DFT results

According to SCAN, PtK2Si2(11-20) in P-3m1, #164 (t_film = 8.6 Å) has a conduction band minimum below the vacuum level of 3.61 eV.
At the PBEsol level, Mg4HgTe5 in I-4, #82 shows an enthalpy of formation of -0.68 eV atom⁻¹.